DFT (LDA) gives Sc2GeO4 (R-3m) a density of states N(E) averaged over approximately E_F ± 0.2 eV of 0.334 states/eV per atom.
SCAN gives Ni2TiSi (P6_3/mmc) a formation energy of -0.75 eV atom⁻¹.
DFT-HSE06 predicts that MoNbN (P31m) has a calculated electronic band gap of 0.00 eV.
vdW-DF predicts that GaLuCaSi (Amm2) (with the lattice vectors of CaLaGaSi) (remark: doubtful) has a ⟨v_F⟩ of 3.034 10⁵ m/s.
DFT-PBEsol predicts that ZrMnAg2Se4 (Fmm2) has a formation energy of -0.47 eV atom⁻¹.
SevenNet-0 (machine-learned potential) predicts that NiRhLa2B2N2 (P-4m2) has a formation energy of -1.08 eV atom⁻¹.
DFT-r2SCAN predicts that LaLuIr4B4N2 (Cmmm) has a formation energy of -0.99 eV atom⁻¹.
DFT-HSE06 predicts that Zr3HfN4 (Pmm2) has a density of states N(E) averaged over approximately E_F ± 0.2 eV of 0.193 states/eV per atom.
PET-OMat-S (machine-learned potential) gives SnGe2N4 (Imma) a formation energy of 0.13 eV atom⁻¹.
DFT (LDA) gives TaCu2Al (P4mm) a density of states N(E) averaged over approximately E_F ± 0.2 eV of 0.376 states/eV per atom and a ⟨v_F⟩ of 5.804 10⁵ m/s.
PET-OMat-S+D3(BJ) (machine-learned potential) gives Sb4Se3 (R-3m) (under 1 GPa) an atomic volume of 26.7 Å3/atom.
DFT-r2SCAN gives ordered Cd0.5Mg0.5S0.5Se0.5 (Pm) a formation energy of -1.17 eV atom⁻¹.